First-principles data

## Fm-3m RbCl(100) on I-42m Zr3GeO8(001)
r²SCAN+rVV10 with HSE06 band edges results
valence-band edge of the film above that of the substrate: 0.293 eV
conduction-band edge of the film above that of the substrate: 0.870 eV